Simulation summary

formula, symmetry, case, method, remark, vertical emission energy for radiative capture of a hole by the defect in charge state -1 [eV], vertical absorption energy for exciting a valence band electron to the defect at charge 0 [eV]
β-Ga2O3, "C2/m, No. 12", "Zn incorporated on the Ga sublattice (ZnGa), on the Ga site with 4 O neighbours at a mean 1.84 Å, net spin 1 μB at charge 0 and 0 μB at charge -1, in a metastable form at charge -1", HISS, the host also self-traps holes; such values missed their lab check, 0.31, 3.15